Computed values

hexagonal niobium digermanide [P6_222]
functional: r2SCAN+rVV10
formation energy: -0.37 eV per atom
expt.: formation enthalpy -87.1 kJ/mol (hexagonal, 298 K, derived from disproportionation temperature and thermodynamic data)

triclinic Ag16BiAl7B8Se32 [P1]
functional: r2SCANh
formation energy: -0.41 eV per atom

Mg2InSbO6 [R3]
functional: r2SCAN+rVV10
formation energy: -2.30 eV per atom

Sc11Te16 [C2/m]
functional: r2SCAN+rVV10
formation energy: -1.42 eV per atom

RuRh5Pd4Al8Ge2 [I-4m2]
functional: DFT-r2SCAN
formation energy: -0.86 eV per atom

rhombohedral ZnCr4TeS7 [R3m]
functional: DFT-r2SCAN
formation energy: -0.86 eV per atom

rhombohedral titanium molybdenum nitride (TiMoN2) [R-3m]
functional: DFT-r2SCAN
formation energy: -1.08 eV per atom

orthorhombic thorium arsenide (Th3As) [Pbcm], treated as non-magnetic
functional: DFT-r2SCAN
formation energy: -0.70 eV per atom

tetragonal Ta4AsS [P4mm]
functional: DFT-r2SCAN
formation energy: -0.56 eV per atom

tetragonal Ta5SeS [P4/nmm]
functional: r2SCAN+D4
formation energy: -0.53 eV per atom

trigonal Co-Ru-Cu compound CoRuCu [P3m1]
functional: DFT-r2SCAN
formation energy: 0.15 eV per atom

rhombohedral strontium zirconium nitride (SrZr3N4) [R-3m]
functional: DFT-r2SCAN
formation energy: -1.76 eV per atom

monoclinic Ir8B8I [C2/m]
functional: DFT-r2SCAN
formation energy: -0.19 eV per atom

chalcopyrite BeSnP2
functional: DFT-HSE06
formation energy: -0.29 eV per atom

rhombohedral tin selenide (Sn4Se7) [R-3]
functional: r2SCAN+rVV10
formation energy: -0.42 eV per atom

triclinic GdBi31O16Se32 [P1]
functional: r2SCAN+rVV10
formation energy: -0.80 eV per atom

monoclinic Ag12Cd5AlSn5MoTe12Se12 [C2]
functional: r2SCAN+rVV10
formation energy: -0.27 eV per atom

trigonal cesium iridium oxide (CsIr3O6) [P-31m]
functional: DFT-r2SCAN
formation energy: -0.95 eV per atom

orthorhombic vanadium gallium germanide (VGaGe) [Fdd2]
functional: DFT-r2SCAN
formation energy: -0.18 eV per atom

monoclinic rhodium tin telluride (Rh2SnTe) [P2_1]
functional: r2SCAN+rVV10
formation energy: -0.27 eV per atom

Zn3Ga7Ge3N13 [P63]
functional: DFT-r2SCAN
formation energy: -0.47 eV per atom

orthorhombic Ti2GaGe2Sb [Cmcm]
functional: DFT-r2SCAN
formation energy: -0.43 eV per atom

cubic molybdenum oxide (Mo5O12) [P2_13]
functional: r2SCAN+U
formation energy: -1.97 eV per atom

alpha-quartz germanium dioxide [P3_121]
functional: DFT-HSE06
formation energy: -1.68 eV per atom
expt.: formation enthalpy -540.1 kJ/mol, or -1.8658 eV/atom (quartz form, 298 K)

monoclinic calcium vanadium oxide (CaV2O4) [P2_1/c]
functional: r2SCAN+U
formation energy: -2.81 eV per atom

K3Gd3O5NH [C2/m]
functional: DFT-r2SCAN
formation energy: -2.42 eV per atom

tetragonal nickel zinc silicide (Ni3Zn2Si) [P4/mmm]
functional: DFT-r2SCAN
formation energy: -0.34 eV per atom

monoclinic CsAgZrTe2S [P2_1/m]
functional: r2SCAN+rVV10
formation energy: -1.17 eV per atom

orthorhombic NiTi(PO4)2 [Pnnm]
functional: r2SCAN+U
formation energy: -2.50 eV per atom

orthorhombic Zr3TeO8 [Pca2_1]
functional: DFT-r2SCAN
formation energy: -3.05 eV per atom

trigonal barium cadmium oxide (BaCdO2) [P3_221]
functional: DFT-r2SCAN
formation energy: -1.99 eV per atom

tetragonal Hf-Ga-Al compound HfGa2Al [P4/mmm]
functional: DFT-r2SCAN
formation energy: -0.38 eV per atom